Task: estimate the MACE-MPA-0 (machine-learned potential) result for orthorhombic Ta₂WGe₆ (tantalum tungsten germanide) (space group No. 21).
Answer: lowest zone-centre optic mode frequency (negative when imaginary) 87.86 cm⁻¹

Task: estimate the DFT (PBEsol) result for tetragonal TaWMoSi₆ (tantalum tungsten molybdenum silicide) (space group No. 107).
Answer: lowest zone-centre optic mode frequency (negative when imaginary) 117.2 cm⁻¹

Q: What does SevenNet-l3i5 (machine-learned potential) give for monoclinic Ca₄IrPt intermetallic (space group No. 15)?
A: The lowest zone-centre optic mode frequency (negative when imaginary) is 45.90 cm⁻¹.

Task: estimate the PET-OMAD-S (machine-learned potential) result for monoclinic Pb₃Sn₂S₂Te₃ (space group No. 8).
Answer: lowest zone-centre optic mode frequency (negative when imaginary) 31.83 cm⁻¹

Q: What does DFT (PBEsol) give for Ca3Ag2Ge4 (space group C2/m)?
A: The lowest zone-centre optic mode frequency (negative when imaginary) is 36.70 cm⁻¹.

Q: What does PET-OMAD-S (machine-learned potential) give for trigonal YHf₂N₃ (yttrium hafnium nitride) (space group No. 164)?
A: The lowest zone-centre optic mode frequency (negative when imaginary) is 108.3 cm⁻¹.

Q: What does PET-OMat-S (machine-learned potential) give for tetragonal Cu₄Si (copper silicide) (space group No. 87)?
A: The lowest zone-centre optic mode frequency (negative when imaginary) is 116.0 cm⁻¹.

Q: What does DFT (PBEsol) give for monoclinic YFeF₆ (yttrium iron fluoride) (space group No. 12)?
A: The lowest zone-centre optic mode frequency (negative when imaginary) is 46.98 cm⁻¹.

Task: estimate the DFT (PBEsol) result for Co2AlSi (space group P4/mmm).
Answer: lowest zone-centre optic mode frequency (negative when imaginary) 165.8 cm⁻¹

Q: What does EAM (force field) give for orthorhombic TiTaMo₂ intermetallic (space group No. 63)?
A: The lowest zone-centre optic mode frequency (negative when imaginary) is 92.40 cm⁻¹.

Task: estimate the DFT (PBEsol) result for tetragonal Ta₃Mo₄Cr intermetallic (space group No. 123).
Answer: lowest zone-centre optic mode frequency (negative when imaginary) 56.70 cm⁻¹

Task: estimate the DFT (PBEsol) result for Co3PdNi (space group Cmcm).
Answer: lowest zone-centre optic mode frequency (negative when imaginary) 49.34 cm⁻¹

Q: What does PET-OMat-S (machine-learned potential) give for trigonal K₂PdNiH₆ (potassium palladium nickel hydride) (space group No. 164)?
A: The lowest zone-centre optic mode frequency (negative when imaginary) is 59.18 cm⁻¹.

Q: What does PET-OMat-S (machine-learned potential) give for monoclinic Tl₄SSe (space group No. 12)?
A: The lowest zone-centre optic mode frequency (negative when imaginary) is 15.30 cm⁻¹.

Task: estimate the PET-MAD-S 1.6 (machine-learned potential) result for V₂CSn MAX phase.
Answer: lowest zone-centre optic mode frequency (negative when imaginary) 76.82 cm⁻¹

Task: estimate the DFT (PBEsol) result for orthorhombic In₂AlNP₂ (space group No. 44).
Answer: lowest zone-centre optic mode frequency (negative when imaginary) 57.03 cm⁻¹